At the MACE-MPA-0 (machine-learned potential) level, Co4Ga intermetallic [I4/m, no. 87] (-2.4% biaxial strain in the (001) plane) shows a ΔE vs. the undeformed cell of 9.815 meV/atom and a direction-averaged in-plane stress σip (positive for tension) of -6.141 GPa. At the EAM (force field) level, Co8NiAg intermetallic [P3m1, no. 156] (+1% biaxial strain in the (11-20) plane) shows an average volume per atom of 11.9 A^3/atom.